Calculated properties

r2SCAN meta-GGA run on BaInSn in P6̄m2 finished: n(Sn 5s) per atom summed over filled states = 1.4, barycentre of the filled part of the Sn 5s band referenced to the Fermi energy = -7.82 eV, n(Sn 5p) per atom summed over filled states = 3.3, barycentre of the filled part of the Sn 5p band referenced to the Fermi energy = -2.51 eV